First-principles data

When the reaction AlMe2* → AlMe* + Me* (further dissociation; following AlMe3 → AlMe2* + Me*; the grafted Al is bonded to three Cu of the surface) on Cu(111) surface, no adsorbates or surface termination groups (0.88 nm² surface cell) is calculated with r2SCAN+rVV10 (remark: not checked against measurements), the activation barrier is 0.49 eV and the E<sub>a</sub>,rev is 0.32 eV.
We ran r2SCAN on HSE06 geometries on a defect pair of a carbon dopant on a boron site and a magnesium dopant on a boron site in zinc-blende boron nitride (charge +1, spin 1/2, about Cs symmetry, nucleus: B with 4 N at 1.52 to 1.57 Å, 1.52 Å from the atom with the most spin) and found that its e²qQ/h for ¹¹B is 0.30 MHz and its atomic spin population (Voronoi partitioning) is -0.005 electrons.
We ran DFT (r2SCAN) on a defect pair of a germanium dopant on a gallium site and a nitrogen dopant on an oxygen site in β-gallium sesquioxide (charge 0, at a 4-fold site of Ga and a 4-fold site of O, Cs symmetry, atom: the defect's N, with 1 Ge and 3 Ga as neighbours) and found that its on-site force constant along the stiffest axis (all other atoms fixed) is 34.4 eV/Å², its on-site IFC (intermediate axis, other atoms fixed) is 17.3 eV/Å² and its on-site force constant along the softest direction (all other atoms fixed) is 14.6 eV/Å².
When a fluorine dopant on an arsenic site in ordered AlSb<sub>0.5</sub>As<sub>0.5</sub> [P-4m2] (ordered alloy) is calculated with hybrid DFT (HSE06) (remark: spin-orbit coupling matters here, and is left out), the (+2/0) level relative to the valence band maximum is 0.41 eV and the (+2/0) level's depth below the conduction band minimum is 0.93 eV.
When the reaction Ti(cyclo[CCHCHCHCH])(N(CH3)2)3* → Ti(N(CH3)2)3* + cyclo[CCHCHCHCH]* on Si/Ti-terminated C54-TiSi2(131) (axes a < b < c) is calculated with harmonic transition-state theory on RPBE//rev-vdW-DF2 (remark: an adsorbate's ring lies on the surface, and has nearly left its metal; the barrier may be too low, as DFT didn't follow the whole path), the log10 k<sub>fwd</sub> (s⁻¹) at 200 °C is 8.2, the log10 k<sub>fwd</sub> (s⁻¹) at 300 °C is 9.2 and the log10 k<sub>fwd</sub> (s⁻¹) at 400 °C is 9.9.
When the band of the bend of OH bonded to Ga (the higher in wavenumber of 2 such; 2 modes per cell) at the reacting site after the step O-H* + MoO2Cl2 → O-MoO2Cl* + HCl on GaAs(110), with one OH on each top Ga and one H on each top As (1.4 nm² cell) is calculated with DFT (PBEsol) (remark: the product may have lower forms), the ω<sub>harm</sub> (intensity-weighted mean) is 994 cm⁻¹.
We ran r2SCAN+rVV10 on the reaction SiH3CH3(g) → SiH3* + CH3* (dissociative adsorption; the two halves go to neighbouring atoms of two dimers in one row) at whichever two nearby dimer atoms give the lowest path (bare Ge and bare Ge) on clean Ge(001)-2×1 (2.56 nm² cell) (remark: not checked against measurements) and found that its E<sub>ads</sub> of the unreacted molecule (negative = bound) is -0.52 eV, its overall reaction energy, from the separated reactants to the product is -1.21 eV and its reaction energy at the most stable site found, from separated reactants to product is -1.45 eV.
We ran r2SCAN+rVV10 on a shorted capacitor of tetragonal (P4mm) PbZr0.5Ti0.5O3 (001) between Au(001) electrodes (17 cation planes thick, ending in (Zr,Ti)O2, ordered alloy, fcc Au strained to fit the film, abrupt single-domain model) (remark: this method missed its lab check; sensitive to the k-mesh; includes any change in the interface's bonding) and found that its change in electron Schottky barrier height on polarization reversal (P away from minus toward the electrode) is 1.22 eV and its screening length λ<sub>eff</sub> is 0.073 Å.